First-principles data

Compound; Symmetry; Case; Functional; Remark; Work function Φ [eV]
ZrHfCN(112̄0) surface; No. 156; 8.0 Å thick film; BEEF-vdW; -; 3.69
AlZn₂CaSi(100) surface; No. 119; 6.0 Å thick film; rev-vdW-DF2; -; 4.16
SnTi₃(010) surface; No. 63; 15.6 Å thick film; HSEsol; -; 4.09
NbTi(110) surface; No. 221; 9.1 Å thick film; DFT (PBEsol); -; 4.65
Ir₂TaScCa; -; film with its surfaces parallel to the (100) planes, about 9 Å thick, with copper in place of the outermost iridium; hybrid DFT (HSE06); doubtful; 3.10
NiPt₂Ta(100) surface; No. 59; 8.8 Å thick film; hybrid DFT (HSE06); -; 4.97
CuSrBaGe(112̄0) surface; No. 160; 8.6 Å thick film; optB88-vdW; -; 2.76
MgAgCu2; -; (100) film, about 10 Å thick ({110} on the underlying tetragonal axes); SOGGA; -; 3.95
IrHfCa(100) surface; No. 129; 9.0 Å thick film; hybrid DFT (HSE06); -; 3.23
Cu₂AgAu(110) surface; No. 47; 8.8 Å thick film; mTASK; -; 4.35
Al₃AuPt₂Zr₃(101̄0) surface; No. 189; 11.8 Å thick film; r2SCAN+SOC; -; 3.67
V₂TiC₂(010) surface; No. 71; 8.0 Å thick film; DFT (PBEsol); -; 4.13
RuV₂; -; film with its surfaces parallel to the (0001) planes, ~13 Å thick ({111} of the parent cubic lattice), outermost V replaced by Cr; DFT (LDA); -; 4.41
TiHf₂N₂(001) surface; No. 12; 16.9 Å thick film; hybrid DFT (HSE06); -; 3.08
HPbOI; -; P substituting for O in a sheet, 16.7% P; TASK; doubtful; 4.94
ZnSr₂Ba; -; film with its surfaces parallel to the (110) planes, ~8 Å thick, indexed on the ordered crystal's axes; DFT (r2SCAN); -; 2.45